With r²SCAN, we obtain for a (111)-oriented surface of TmBe13 in No. 226 (terminated by 3 Be, with Be beneath) a work function φ of 4.6 eV.